DFT results

Y adatom on free-standing 1H-MoSe2 monolayer with a MoSe_6 vacancy, one Mo removed with all six nearest Se, adatom at its adsorption site, supercell with 74 sheet atoms by r²SCAN+rVV10 → E_HOMO − E_vac (atom side) -5.45 eV, E_LUMO vs. vacuum level on the side with the atom -5.12 eV